Y2Fe4SiGe3 [Amm2] by r²SCAN (remark: doubtful: it relaxed to a cell whose proportions differ from the given one's by over 8%) => energy of mixing from YFe2Ge2 and YFe2Si2 in the I4/mmm structure -22.33 meV/atom, Poisson's ratio (Hill average) 0.273, longitudinal speed of sound in a polycrystal 5.559 km/s, transverse speed of sound in a polycrystal 3.108 km/s, elastic Debye temperature 405.4 K